Computed values

According to HSE06 on r2SCAN geometries, an O atom (bonded to 3 Ga; 3.37 Å from the defect) at an O vacancy (charge +2; the missing O was bonded to 2 Ga and 1 Zn; nearest metals Ga at 3.0 Å, Zn at 3.0 Å, Ga at 3.0 Å, Ga at 3.0 Å and Ga at 3.7 Å) in amorphous Ga-Zn mixed oxide with a molar Ga-to-Zn ratio of 1:1 (remark: such values missed their lab check; a learned potential made the glass; includes a lasting rearrangement of the glass) has an oxygen-17 quadrupolar coupling C_Q of 5.89 MHz.
According to HSE06 on r2SCAN geometries, an O atom (bonded to 4 In; 3.65 Å from the defect) at interstitial H (charge +1; as a hydroxyl; nearest metals Zn at 2.4 Å, In at 2.6 Å, Zn at 2.8 Å, In at 2.9 Å and In at 2.9 Å) in amorphous In-Zn mixed oxide with a molar In-to-Zn ratio of 2:1 (remark: such values missed their lab check; a learned potential made the glass) has an oxygen-17 quadrupolar coupling C_Q of -3.11 MHz.
At the DFT (r2SCAN) level, an O atom (bonded to 2 In and 2 Zn; 3.68 Å from the defect) at interstitial H (charge -1; as a hydroxyl; nearest metals Ga at 2.3 Å, Ga at 2.4 Å, In at 2.5 Å, Ga at 2.6 Å and In at 2.9 Å) in amorphous 1:2:1 indium-gallium-zinc oxide (remark: such values missed their lab check; a learned potential made the glass; metals trap two of the electrons, and in HSE06 such forms are almost never as stable as charge +1; includes a lasting rearrangement of the glass) shows an oxygen-17 quadrupolar coupling C_Q of 1.53 MHz and an EFG tensor asymmetry of 0.49.
At the HSE06 on r2SCAN geometries level, an O atom (bonded to 3 Ga; 3.22 Å from the defect) at an O vacancy with two H 3.4 and 5.8 Å away (charge +2; as one H on metal and a hydroxyl; the missing O was bonded to 2 Ga and 1 Zn; the metals nearest to the vacant site are Ga at 1.7 Å, Ga at 2.0 Å, Zn at 2.2 Å, Ga at 3.3 Å and Zn at 3.4 Å) in amorphous Ga-Zn mixed oxide with a molar Ga-to-Zn ratio of 2:1 (remark: such values missed their lab check; a learned potential made the glass; includes a lasting rearrangement of the glass) shows an oxygen-17 quadrupolar coupling C_Q of 6.38 MHz.
At the LAK on r2SCAN geometries level, an O atom (bonded to 2 In and 1 Ga; 3.30 Å from the defect) at interstitial H (charge +1; as a hydroxyl; nearest metals Ga at 2.4 Å, In at 2.6 Å, Ga at 2.8 Å, Ga at 2.9 Å and In at 3.0 Å) in amorphous In-Ga mixed oxide with a molar In-to-Ga ratio of 2:1 (remark: such values missed their lab check; a learned potential made the glass) shows an oxygen-17 quadrupolar coupling C_Q of 3.82 MHz.
According to HSE06 on r2SCAN geometries, an O atom (bonded to 3 Ga at 1.81 to 2.08 Å) in amorphous 1:4:1 indium-gallium-zinc oxide (quenched structure 4, no defects) (remark: such values missed their lab check; a learned potential made the glass) has an oxygen-17 quadrupolar coupling C_Q of 5.38 MHz.
At the DFT (r2SCAN) level, an O atom (bonded to 3 Ga at 1.83 to 2.16 Å) in amorphous Ga2O3 (defect-free, quenched sample 6) (remark: such values missed their lab check; a learned potential made the glass) shows an oxygen-17 quadrupolar coupling C_Q of 4.46 MHz and an EFG tensor asymmetry of 0.44.
According to HSE06 on r2SCAN geometries, an O atom (bonded to 1 In, 1 Ga and 2 Zn at 1.98 to 2.18 Å) in amorphous 2:1:3 indium-gallium-zinc oxide (quenched structure 6, no defects) (remark: such values missed their lab check; a learned potential made the glass) has an oxygen-17 quadrupolar coupling C_Q of 4.54 MHz.